Crystal, Space group, Theory, Result
Y2Fe3Ru, P6_3/mmc, r2SCAN meta-GGA, occupation n_4d per Y atom 2.3; centroid of the occupied Y 4d PDOS (E_F = 0) -1.94 eV; occupation n_3d per Fe atom 6.7; centroid of the occupied Fe 3d PDOS (E_F = 0) -2.49 eV; occupation n_4d per Ru atom 7.5; centroid of the occupied Ru 4d PDOS (E_F = 0) -2.11 eV
Sr2MnSbSe5, Cmc2_1, r²SCAN+rVV10, occupation n_3d per Mn atom 5.3; centroid of the occupied Mn 3d PDOS (E_F = 0) -2.94 eV; occupation n_5s per Sb atom 1.9; centroid of the occupied Sb 5s PDOS (E_F = 0) -8.35 eV; occupation n_5p per Sb atom 2.4; occupation n_4p per Se atom 4.9
CaRh2Ga2, P4/nmm, r2SCAN meta-GGA, occupation n_4d per Rh atom 8.5; centroid of the occupied Rh 4d PDOS (E_F = 0) -2.33 eV; occupation n_4s per Ga atom 1.2; centroid of the occupied Ga 4s PDOS (E_F = 0) -6.77 eV; occupation n_4p per Ga atom 2.2; centroid of the occupied Ga 4p PDOS (E_F = 0) -2.97 eV
CuFeIrO6, C2/c, r²SCAN+U, "occupation n_3d per Cu atom 9.1; copper 3d band centre (filled states only, valence band top at zero) -3.82 eV; occupation n_3d per Fe atom 5.6; iron 3d band centre (filled states only, valence band top at zero) -6.06 eV; occupation n_5d per Ir atom 6.1; iridium 5d band centre (filled states only, valence band top at zero) -4.97 eV"
MgPTe3, R-3, r²SCAN+rVV10, "occupation n_3p per P atom 3.2; phosphorus 3p band centre (filled states only, valence band top at zero) -5.58 eV; occupation n_5s per Te atom 1.9; tellurium 5s band centre (filled states only, valence band top at zero) -10.45 eV; occupation n_5p per Te atom 4.5; tellurium 5p band centre (filled states only, valence band top at zero) -2.03 eV"
Pd3PtCu6, P2_1/m, r2SCAN meta-GGA, occupation n_4d per Pd atom 9.5; centroid of the occupied Pd 4d PDOS (E_F = 0) -2.68 eV; occupation n_5d per Pt atom 9.2; centroid of the occupied Pt 5d PDOS (E_F = 0) -3.04 eV; occupation n_3d per Cu atom 9.8; centroid of the occupied Cu 3d PDOS (E_F = 0) -2.30 eV
HfGaSn, Cmcm, r2SCAN meta-GGA, occupation n_5s per Sn atom 1.3; centroid of the occupied Sn 5s PDOS (E_F = 0) -7.76 eV; occupation n_5p per Sn atom 2.6; centroid of the occupied Sn 5p PDOS (E_F = 0) -3.71 eV
Gd3In5O12, Ia-3d, r2SCAN meta-GGA, "occupation n_5p per In atom 0.7; indium 5p band centre (filled states only, valence band top at zero) -2.64 eV; occupation n_2p per O atom 4.9; oxygen 2p band centre (filled states only, valence band top at zero) -1.78 eV"
PtRh3Te8, C2/m, r²SCAN+rVV10, occupation n_5p per Te atom 4.1; centroid of the occupied Te 5p PDOS (E_F = 0) -3.29 eV
SrAsF5, Pbcm, r2SCAN meta-GGA, "occupation n_4s per As atom 1.6; arsenic 4s band centre (filled states only, valence band top at zero) -6.58 eV; occupation n_4p per As atom 1.3; arsenic 4p band centre (filled states only, valence band top at zero) -4.34 eV; occupation n_2p per F atom 5.6; fluorine 2p band centre (filled states only, valence band top at zero) -3.26 eV"
Ba2ScAg3Bi4, P-4m2, r²SCAN+rVV10, occupation n_6s per Bi atom 1.8; centroid of the occupied Bi 6s PDOS (E_F = 0) -11.50 eV; occupation n_6p per Bi atom 4.1; centroid of the occupied Bi 6p PDOS (E_F = 0) -3.01 eV
Y3Ga3Ge2, Cmcm, r2SCAN meta-GGA, occupation n_4d per Y atom 2.1; centroid of the occupied Y 4d PDOS (E_F = 0) -2.30 eV; occupation n_4s per Ga atom 1.0; centroid of the occupied Ga 4s PDOS (E_F = 0) -7.24 eV; occupation n_4p per Ga atom 2.2; centroid of the occupied Ga 4p PDOS (E_F = 0) -3.36 eV
Ti3VGa2N2, P3m1, r2SCAN meta-GGA, occupation n_4p per Ga atom 2.3; centroid of the occupied Ga 4p PDOS (E_F = 0) -3.17 eV; occupation n_2p per N atom 4.1; centroid of the occupied N 2p PDOS (E_F = 0) -5.81 eV
Ag3Fe(CN)6, P-31m, r2SCAN meta-GGA, "occupation n_4d per Ag atom 9.7; silver 4d band centre (filled states only, valence band top at zero) -2.36 eV; occupation n_3d per Fe atom 6.6; iron 3d band centre (filled states only, valence band top at zero) -2.41 eV; occupation n_2p per C atom 2.4; carbon 2p band centre (filled states only, valence band top at zero) -3.64 eV"
PtSi, Cmcm, r2SCAN meta-GGA, occupation n_5d per Pt atom 9.0; centroid of the occupied Pt 5d PDOS (E_F = 0) -4.14 eV; occupation n_3p per Si atom 2.7; centroid of the occupied Si 3p PDOS (E_F = 0) -4.43 eV
MgPd2Cu, Fm-3m, r2SCAN meta-GGA, occupation n_4d per Pd atom 9.6; centroid of the occupied Pd 4d PDOS (E_F = 0) -3.03 eV; occupation n_3d per Cu atom 9.8; centroid of the occupied Cu 3d PDOS (E_F = 0) -2.25 eV
Zr2ZnIn, P4/mmm, r2SCAN meta-GGA, occupation n_4d per Zr atom 3.3; centroid of the occupied Zr 4d PDOS (E_F = 0) -1.55 eV; occupation n_3d per Zn atom 9.9; centroid of the occupied Zn 3d PDOS (E_F = 0) -7.14 eV; occupation n_5s per In atom 1.1; centroid of the occupied In 5s PDOS (E_F = 0) -6.13 eV
KY(SeO4)2, C2/m, r2SCAN meta-GGA, "occupation n_2p per O atom 4.9; oxygen 2p band centre (filled states only, valence band top at zero) -1.92 eV"
NbPtGe, P-62m, r2SCAN meta-GGA, occupation n_4p per Ge atom 2.9; centroid of the occupied Ge 4p PDOS (E_F = 0) -4.50 eV
MoSi, Pnma, r2SCAN meta-GGA, occupation n_4d per Mo atom 5.6; centroid of the occupied Mo 4d PDOS (E_F = 0) -2.82 eV; occupation n_3p per Si atom 2.6; centroid of the occupied Si 3p PDOS (E_F = 0) -4.51 eV
Ca2GdTaO6, Pc, r2SCAN meta-GGA, "occupation n_5d per Gd atom 1.2; gadolinium 5d band centre (filled states only, valence band top at zero) -2.25 eV; occupation n_4f per Gd atom 7.1; gadolinium 4f band centre (filled states only, valence band top at zero) -2.20 eV; occupation n_5d per Ta atom 2.3; tantalum 5d band centre (filled states only, valence band top at zero) -3.21 eV"
Cs2RhNp2Se6, P-1, r²SCAN+rVV10, occupation n_5p per Cs atom 6.0; centroid of the occupied Cs 5p PDOS (E_F = 0) -9.46 eV; occupation n_4d per Rh atom 7.9; centroid of the occupied Rh 4d PDOS (E_F = 0) -2.72 eV; occupation n_6d per Np atom 2.1; occupation n_5f per Np atom 4.1
YTiIrO6, C2/c, r2SCAN meta-GGA, "occupation n_4d per Y atom 1.0; yttrium 4d band centre (filled states only, valence band top at zero) -4.15 eV; occupation n_3d per Ti atom 1.9; titanium 3d band centre (filled states only, valence band top at zero) -4.32 eV; occupation n_5d per Ir atom 6.3; iridium 5d band centre (filled states only, valence band top at zero) -4.47 eV"
C20H36N4O4P2S4, P-1, r²SCAN+rVV10, "occupation n_2p per O atom 4.6; oxygen 2p band centre (filled states only, valence band top at zero) -5.22 eV; occupation n_2p per N atom 3.6; nitrogen 2p band centre (filled states only, valence band top at zero) -6.15 eV; occupation n_3p per S atom 4.5; sulfur 3p band centre (filled states only, valence band top at zero) -1.65 eV"
TiNbRu, Cmcm, r2SCAN meta-GGA, occupation n_3d per Ti atom 2.7; centroid of the occupied Ti 3d PDOS (E_F = 0) -2.30 eV; occupation n_4d per Nb atom 4.3; centroid of the occupied Nb 4d PDOS (E_F = 0) -2.29 eV; occupation n_4d per Ru atom 7.3; centroid of the occupied Ru 4d PDOS (E_F = 0) -2.90 eV
Ba2RhNpS6, C2/m, r2SCAN meta-GGA, "occupation n_5p per Ba atom 6.0; barium 5p band centre (filled states only, valence band top at zero) -12.63 eV; occupation n_4d per Rh atom 7.9; rhodium 4d band centre (filled states only, valence band top at zero) -2.76 eV; occupation n_6d per Np atom 2.8; occupation n_5f per Np atom 4.0"
WPd3Pt4, I4/mmm, r2SCAN meta-GGA, occupation n_5d per W atom 4.7; centroid of the occupied W 5d PDOS (E_F = 0) -4.14 eV; occupation n_4d per Pd atom 9.3; centroid of the occupied Pd 4d PDOS (E_F = 0) -2.96 eV; occupation n_5d per Pt atom 8.9; centroid of the occupied Pt 5d PDOS (E_F = 0) -3.70 eV
FrMgFeF6, Imma, r²SCAN+U, "occupation n_3d per Fe atom 5.5; iron 3d band centre (filled states only, valence band top at zero) -5.10 eV; occupation n_2p per F atom 5.8; fluorine 2p band centre (filled states only, valence band top at zero) -2.01 eV"
CdIn2I2Cl2, C2/m, r²SCAN+rVV10, "occupation n_4d per Cd atom 10; cadmium 4d band centre (filled states only, valence band top at zero) -8.14 eV; occupation n_5s per In atom 1.9; indium 5s band centre (filled states only, valence band top at zero) -2.35 eV; occupation n_5p per In atom 0.9; occupation n_5p per I atom 5.4"
gamma0-Li2MgSiO4, -, r2SCAN meta-GGA, "occupation n_3p per Si atom 0.9; silicon 3p band centre (filled states only, valence band top at zero) -3.47 eV; occupation n_2p per O atom 5.3; oxygen 2p band centre (filled states only, valence band top at zero) -1.89 eV"
ZrTi2NiPd3As4, Pm, r2SCAN meta-GGA, occupation n_4d per Zr atom 3.0; centroid of the occupied Zr 4d PDOS (E_F = 0) -3.09 eV; occupation n_3d per Ti atom 2.9; centroid of the occupied Ti 3d PDOS (E_F = 0) -2.24 eV; occupation n_3d per Ni atom 8.9; centroid of the occupied Ni 3d PDOS (E_F = 0) -2.16 eV
Ca3Ni7B2, R-3m, r2SCAN meta-GGA, occupation n_3d per Ni atom 8.9; centroid of the occupied Ni 3d PDOS (E_F = 0) -1.98 eV; occupation n_2p per B atom 2.8; centroid of the occupied B 2p PDOS (E_F = 0) -4.29 eV